Within GGA-PBEsol, Nb2CN (P-6m2, hexagonal) is found to have a smallest principal value of the phonon-limited resistivity tensor at room temperature of 14.60 μΩ-cm, a ratio of the resistivity along the least conductive direction to that along the most conductive of 2.90, a ρph(77 K) from Ziman's resistivity formula of 1.19 μΩ-cm, a phonon-limited temperature coefficient of resistivity α (300 K) of 0.464 % per K, a Drude scattering time τ at room temperature of 13.0 fs and a PBEsol plasma energy of 4.49 eV.